With r2SCAN meta-GGA, we obtain for MnFe$_2$SiN$_4$ (I$\bar{4}$2m, No. 121) a density of 4.81 g/cm³, an energy above competing phases of 16 meV/atom and a cohesive energy of 5.12 eV/atom.